PbSnO4 (space group Cmmm) was studied in the RPA on formation and cohesion (on r²SCAN's orbitals), where its cohesive energy in the random-phase approximation equals 4.11 eV/atom. Na$_5$IO$_6$ (space group C2/m, monoclinic) was studied in the RPA on the volume (on PBEsol's orbitals), where its V$_{RPA}$ equals 12.33 A^3/atom. Si(PO$_4$)(OH) (space group P2$_1$/c, monoclinic) was studied in derived from the RPA on the volume (on r²SCAN's orbitals), where its density calculated in the random-phase approximation equals 3.299 g/cm^3. La$_6$OsO$_{12}$ (space group R$\bar{3}$, rhombohedral) was studied in DFT-r2SCAN, where its bulk modulus equals 129 GPa. sphalerite (ZnS) was studied in r²SCAN+rVV10, where its bulk modulus equals 81 GPa. When ZnS (F-43m) is measured, the bulk modulus is 76 GPa (zincblende). YAgHg2F8 (space group I422) was studied in DFT-r2SCAN, where its formation energy per atom equals -2.5 eV/atom. Within r²SCAN+DMFT at 600 K, Ru2O5 (space group C2/c) (double counting: following, kelvin: 600) is found to have a relative DMFT spectral weight of the magnetic ions at the poorer gap edge (taken as 0 for no gap or a gap set by a wide band) of 0.00 %. Within DFT-r2SCAN, CeCu4Al2 (space group I4/mmm) is found to have a ρ of 7.00 g/cm^3, an energy above the convex hull of competing phases of 24 meV per atom, an E$_{coh}$ per atom of 4.14 eV/atom and a total density of states (TDOS) at E$_F$ of 0.57 per eV per atom. Within G0W0 from r²SCAN, K$_2$HgGeTe$_4$ (space group I$\bar{4}$2m, tetragonal) is found to have a minimum direct gap from r²SCAN-based G₀W₀ of 1.36 eV and a r2SCAN-based G0W0 direct–fundamental gap difference of 0.11 eV. Within DFT-r2SCAN, RbAl(SO$_4$)$_2$ (space group P$\bar{3}$, trigonal) is found to have a formation energy per atom of -2.1 eV/atom. Within the relaxation of a second structure type (r²SCAN), half-Heusler TiCoSb is found to have an uncorrected DFT energy gap in the ZrBeSi structure type of 0.00 eV. CaPb$_2$Sb$_2$ (space group R$\bar{3}$m, rhombohedral) was studied in r²SCAN+rVV10, where its formation energy per atom equals -0.5 eV/atom. YCo$_2$Zn$_{10}$ (space group Fmmm, orthorhombic) was studied in DFT-r2SCAN, where its maximum on-site magnetic moment equals 1.56 μ_B, its spontaneous magnetization equals 0.18 T, its abs((N_↑ − N_↓)/(N_↑ + N_↓)) at E$_F$ equals 10 % and its energetic preference for ferromagnetism over the lowest-lying alternative ordering equals 11 meV per magnetic atom. Within derived from diffusion Monte Carlo on cohesion (with LDA's fixed nodes) and from the RPA on formation and cohesion (on r²SCAN's orbitals), Ca$_4$TeS$_3$ (space group Pm$\bar{3}$m, cubic) is found to have a RPA underbinding in the cohesive energy of 0.21 eV/atom. Cs2Pd3 (space group C2/m) was studied in DFT-r2SCAN, where its formation energy per atom equals -0.1 eV/atom. MgV3O7 (space group Pnma) was studied in r²SCAN+U (remark: the magnetic order is undecided), where its net magnetization equals 0.0 μ_B/atom. Within DFT-PBEsol, Ti2V2C3 (space group R-3m) is found to have a ρ of 5.41 g/cm^3, an energy above the convex hull of competing phases of 32 meV per atom and a total density of states (TDOS) at E$_F$ of 0.33 per eV per atom. Within DFT-r2SCAN, WFe$_2$ Laves phase is found to have a G-modulus of 120 GPa and a Young's modulus of elasticity of 306 GPa. beta-Ca$_3$N$_2$(10$\bar{1}$4) surface was studied in DFT-r2SCAN, where its surface energy per unit area equals 1.1 J m-2. Within HSEsol, GeV4S8 (space group F-43m) (remark: the magnetic order is undecided) is found to have a net magnetization of 0.0 μ_B/atom. HfSiO$_4$ (space group I4$_1$/amd, tetragonal) was studied in r²SCAN, for its lowest face, where its γ$_s$ equals 1.16 J m-2 and its E$_{vac}$ − E$_{VBM}$ for this surface equals 7.79 eV. TeSe (space group P3$_1$21, trigonal) was studied in DFT-HSE06, where its calculated band gap E$_g$ equals 1.0 eV. As measured, Se0.5Te0.5 (alloy, P3121) has an optical gap of 0.75 eV (approximate, nominal composition, optical absorption). Ag2MgSiTe4 (space group I-42m) was studied in DD-r²SCANH with spin-orbit coupling, where its calculated band gap E$_g$ equals 1.4 eV. Within DFT-r2SCAN, FeGe$_3$ (space group Cmce, orthorhombic) is found to have a formation energy per atom of 0.2 eV/atom. Li2Cu5Si4O14 (space group P-1) was studied in PBEsol+DMFT at 600 K, paramagnetic, where its max. local √⟨m_z²⟩ (DMFT) equals 0.96 μ_B and its largest screened local moment along one axis from paramagnetic DMFT equals 0.90 μ_B. Within DFT-r2SCAN, MoSi2-type Ti$_2$Pd is found to have a formation energy per atom of -0.5 eV/atom. Within r²SCAN+U, Ni$_2$Mo$_3$O$_8$(0001) surface (space group P6$_3$mc, hexagonal) (remark: may be polar) is found to have a surface energy per unit area of 1.1 J m-2. Within DFT-r2SCAN, Al$_2$SbP(102) surface (space group I$\bar{4}$2d, tetragonal) is found to have a surface energy per unit area of 0.8 J m-2. TiTa2C2 (space group C2/c) was studied in DFT-r2SCAN, where its atomic volume equals 13 A^3/atom. LaScO$_3$ (space group Imma, orthorhombic) was studied in r²SCAN+rVV10, where its G-modulus equals 83.5 GPa and its Young's modulus of elasticity equals 215 GPa. BeSiAsP (space group I2$_1$2$_1$2$_1$, orthorhombic) was studied in DFT-r2SCAN, where its G-modulus equals 70 GPa and its Young's modulus of elasticity equals 167 GPa. Within DFT-r2SCAN, Y$_2$OsGa$_3$(001) surface (space group Cm, monoclinic) is found to have a surface energy per unit area of 1.0 J m-2.